DFT results

| compound | symmetry | functional | result |
|---|---|---|---|
| CaInNbO5 | C2/c | HSE06 hybrid DFT | computed smallest direct gap 4.52 eV; computed band gap including spin-orbit coupling 4.27 eV |
| CsCl-type CsI | Pm-3m, #221 | r2SCAN+rVV10 shifted to the HSE06 gap | direct absorption onset at α = 10 μm⁻¹ 5.32 eV; α_dir(589 nm) 0.00 per μm; ideal solar cell efficiency for a 0.5 μm thick absorber with direct absorption only 0.0 % |